When SiO2 (quartz, P3121) is measured, the band gap is 9.0 eV (approximate). SiO2 (P6222) was studied in HSE06, where its calculated band gap equals 7.50 eV. MoB<sub>2</sub>O<sub>6</sub> (C2) was studied in HSE06, where its calculated band gap equals 5.87 eV. AgCu2PSe4 (Pmn21) was studied in r2SCAN, where its calculated band gap equals 0.55 eV. Li<sub>2</sub>In<sub>2</sub>AlGe<sub>2</sub>As (Cc) was studied in HSE06, where its calculated band gap equals 0.82 eV. Within r2SCAN, zinc beryllium telluride (ZnBe<sub>3</sub>Te<sub>4</sub>) (I-42m) is found to have a calculated band gap of 2.38 eV. Within HSE06, Na<sub>2</sub>Si<sub>2</sub>O<sub>5</sub> (P2<sub>1</sub>) is found to have a calculated band gap of 6.37 eV. Rb<sub>4</sub>Pd<sub>2</sub>PoSe<sub>2</sub>S (Pmma) was studied in HSE06, where its calculated band gap equals 1.25 eV. Within r²SCAN+rVV10, CaAu2Si2 (I4/mmm) is found to have a calculated band gap of 0.00 eV. Within r2SCAN, Sc<sub>2</sub>HO (I4<sub>1</sub>/amd) is found to have a calculated band gap of 0.00 eV. Within HSE06, InP10N17 (Cm) is found to have a calculated band gap of 3.81 eV. BaCdSiS<sub>4</sub> (Ama2) was studied in r²SCAN+rVV10, where its calculated band gap equals 3.60 eV. HoCo3O6 (C2/m) was studied in HSE06 (remark: 4f levels left out), where its calculated band gap equals 4.14 eV. Within HSE06, Sn<sub>2</sub>Sb<sub>2</sub>Te<sub>2</sub>Se<sub>3</sub> (P-3m1) is found to have a calculated band gap of 0.22 eV. magnesium gallium oxide (MgGa<sub>2</sub>O<sub>4</sub>) (P4<sub>1</sub>22) was studied in HSE06, where its calculated band gap equals 4.76 eV. Within G0W0 with spin-orbit coupling, LiInP2 (P-421m) is found to have a calculated band gap of 1.85 eV. Within r2SCAN, ZrNiGe (Pnma) is found to have a calculated band gap of 0.00 eV.